First-principles data

- rhombohedral Ba3V2S8 (R-3m, no. 166): r2SCAN+rVV10 shifted to the HSE06 gap n(0) 2.60, high-frequency relative permittivity 6.76, n at 589 nm 3.03, double refraction at long wavelengths 0.042, Δn at 589 nm 0.139, absorption threshold for vertical transitions at α = 1 μm⁻¹ 2.37 eV